Calculated properties

[r2SCAN with HSE06's shift] amorphous Ag18S82 (remark: a learned potential made the glass): n at 1550 nm = 3.296
[r²SCAN] ZrTaOx glass (Zr:Ta = 56:44) (remark: a learned potential made the glass): static relative permittivity εr = 20.9
[r²SCAN] amorphous Hf75Zr19Al6 oxynitride with 50% N (remark: a learned potential made the glass): static relative permittivity εr = 25.9
[r2SCAN+rVV10] zinc magnesium oxide glass (Mg/(Zn+Mg) = 0.28) (remark: a learned potential made the glass): density (d) = 4.786 g/cm³, Young's modulus E = 96.5 GPa, average cation coordination number = 4.13, average bond length = 1.983 angstrom, formation energy per atom (E_form) = -1.87 eV atom⁻¹
[r²SCAN] amorphous Si91Ca9 oxynitride with 12% N (remark: a learned potential made the glass): static relative permittivity εr = 5.39
[r2SCAN with HSE06's shift] SiBPGeOx glass (Si:B:P:Ge = 59:21:13:7) (remark: a learned potential made the glass): calculated Tauc optical gap = 6.71 eV, n at 633 nm = 1.492
[r²SCAN] silicon strontium sodium oxide glass (Sr/(Si+Sr+Na) = 0.16, Na/(Si+Sr+Na) = 0.06) (remark: a learned potential made the glass): static relative permittivity εr = 5.78
[r2SCAN+rVV10] amorphous Zr36Hf35La29 oxide (remark: a learned potential made the glass): density (d) = 6.911 g/cm³, Young's modulus E = 118 GPa, average cation coordination number = 6.50, average bond length = 2.236 angstrom, formation energy per atom (E_form) = -3.72 eV atom⁻¹